Computed values

Q: What does r2SCAN meta-GGA give for La3Rh2IrSn3 in P-62m?
A: The bulk modulus B$_0$ is 103 GPa.

Q: What does r2SCAN meta-GGA give for TaNbNiPt in P4mm, tetragonal?
A: The bulk modulus B$_0$ is 226 GPa.

Q: What does r2SCAN meta-GGA give for MgMnZn6 in Pmm2?
A: The bulk modulus B$_0$ is 80 GPa.

Task: estimate the r2SCAN+rVV10 result for Ni$_2$PdTe$_6$ in P-31m, trigonal.
Answer: bulk modulus B$_0$ 58 GPa

Q: What does r2SCAN+rVV10 give for Sr$_2$LaZn$_2$As$_4$ in C2/m, monoclinic?
A: The bulk modulus B$_0$ is 57 GPa.

Task: estimate the r2SCAN meta-GGA result for SrMg3Si2 in C2/m.
Answer: bulk modulus B$_0$ 51 GPa

Q: What does r2SCAN meta-GGA give for Mg$_3$Au$_4$Al in P4/mmm, tetragonal?
A: The bulk modulus B$_0$ is 102 GPa.

Q: What does r2SCAN+rVV10 give for C$_5$H$_{11}$NNiO$_7$S in P2$_1$, monoclinic?
A: The bulk modulus B$_0$ is 26 GPa.

Task: estimate the r2SCAN meta-GGA result for K$_2$VO$_2$F$_3$ in Pnma, orthorhombic.
Answer: bulk modulus B$_0$ 39 GPa

Task: estimate the r2SCAN meta-GGA result for Nb$_6$FeSn in Pm-3, cubic.
Answer: bulk modulus B$_0$ 171 GPa

Task: estimate the r2SCAN meta-GGA result for TiTaCu$_2$Si$_4$ in P4mm, tetragonal.
Answer: bulk modulus B$_0$ 162 GPa

Task: estimate the r2SCAN meta-GGA result for MgRhSn in P-62m.
Answer: bulk modulus B$_0$ 106 GPa

Task: estimate the r2SCAN meta-GGA result for Nb$_4$VMo$_5$ in P4/mmm, tetragonal.
Answer: bulk modulus B$_0$ 228 GPa

Q: What does r2SCAN meta-GGA give for ZrRhPdZn in I-4m2, tetragonal?
A: The bulk modulus B$_0$ is 174 GPa.

Task: estimate the r2SCAN meta-GGA result for ScTiGa6 in P4/mmm.
Answer: bulk modulus B$_0$ 94 GPa

Q: What does r2SCAN+rVV10 give for C10H12N2NiO6S2 in P-1?
A: The bulk modulus B$_0$ is 29 GPa.

Task: estimate the r2SCAN+rVV10 result for Ba$_5$PbS$_6$ in C2/m, monoclinic.
Answer: bulk modulus B$_0$ 48 GPa

Q: What does r2SCAN meta-GGA give for La$_3$ZnAl$_2$ in P-3m1, trigonal?
A: The bulk modulus B$_0$ is 49 GPa.

Task: estimate the r2SCAN meta-GGA result for CaScZn$_2$ in P4/mmm, tetragonal.
Answer: bulk modulus B$_0$ 55 GPa

Q: What does r2SCAN meta-GGA give for TaNbMoRh in P4mm, tetragonal?
A: The bulk modulus B$_0$ is 237 GPa.

Q: What does r2SCAN+rVV10 give for BaCuSe2 in P4/nmm?
A: The bulk modulus B$_0$ is 53 GPa.

Task: estimate the r2SCAN meta-GGA result for BaCu2S2 in I41/amd.
Answer: bulk modulus B$_0$ 42 GPa

Task: estimate the r2SCAN meta-GGA result for ZrMnNi4 in F-43m.
Answer: bulk modulus B$_0$ 182 GPa

Q: What does r2SCAN meta-GGA give for Ta4NbRu5 in P4/mmm?
A: The bulk modulus B$_0$ is 252 GPa.

Task: estimate the r2SCAN meta-GGA result for Ag6ZnAl in P-6m2.
Answer: bulk modulus B$_0$ 107 GPa

Task: estimate the r2SCAN meta-GGA result for α-zirconium diantimonide.
Answer: bulk modulus B$_0$ 86 GPa

Task: estimate the r2SCAN+rVV10 result for Sr2YZrAs4 in P2/m.
Answer: bulk modulus B$_0$ 67 GPa

Q: What does r2SCAN+U give for Cr3(PO4)2 in P-1?
A: The bulk modulus B$_0$ is 72 GPa.

Q: What does r2SCAN+rVV10 give for Zn4(P2S6)3 in C2/m?
A: The bulk modulus B$_0$ is 19 GPa.

Q: What does r2SCAN meta-GGA give for SrZn$_2$Al$_4$ in Cmmm, orthorhombic?
A: The bulk modulus B$_0$ is 66 GPa.

Task: estimate the r2SCAN+rVV10 result for IrSF in R3m, rhombohedral.
Answer: bulk modulus B$_0$ 61 GPa

Task: estimate the r2SCAN meta-GGA result for Ba$_2$Pd$_6$GeAs in R-3m, rhombohedral.
Answer: bulk modulus B$_0$ 92 GPa